A neutral Ti-on-Mo antisite in TiMoCN [P-3m1] (32-atom cell) was studied in r2SCAN, where its average outward breathing displacement of the defect's nearest neighbours equals 0.028 Å and its largest displacement of a host atom equals 0.042 Å. A neutral Zn vacancy (site 4 of 4) in Cd2Zn4S5Se [Cm] (36-atom cell) was studied in r2SCAN, where its average outward breathing displacement of the defect's nearest neighbours equals -0.042 Å and its largest displacement of a host atom equals 0.297 Å. Neutral Vac_Ni in MgScNi4 [F-43m, No. 216] (24-atom cell) was studied in r2SCAN, where its average outward breathing displacement of the defect's nearest neighbours equals -0.009 Å and its largest displacement of a host atom equals 0.019 Å. Within r2SCAN, neutral Vac_S (next to 2 Cd and 4 Sn) in Cd4SnS5 [I4/mmm, No. 139] (50-atom cell) is found to have an average outward breathing displacement of the defect's nearest neighbours of -0.084 Å and a largest displacement of a host atom of 0.234 Å. Within r2SCAN, a neutral Pd vacancy (next to 3 Hf, 3 In, 4 Pd and 1 Zr) in HfZrPd4In2 [P-6m2] (32-atom cell) is found to have an average outward breathing displacement of the defect's nearest neighbours of -0.147 Å and a largest displacement of a host atom of 1.312 Å. A neutral Mo-on-Nb antisite in NbW5Mo2 [I4/mmm] (32-atom cell) was studied in r2SCAN, where its average outward breathing displacement of the defect's nearest neighbours equals -0.019 Å and its largest displacement of a host atom equals 0.019 Å. Neutral Vac_Nb (site 1 of 2) in Ti4TaNb3C8 [C2/m, No. 12] (48-atom cell) was studied in r2SCAN, where its average outward breathing displacement of the defect's nearest neighbours equals 0.063 Å and its largest displacement of a host atom equals 0.087 Å. Within r2SCAN, neutral Vac_O (site 3 of 3) in Sr2ZrTaO6 [P-1, No. 2] (30-atom cell) is found to have an average outward breathing displacement of the defect's nearest neighbours of -0.149 Å and a largest displacement of a host atom of 0.265 Å.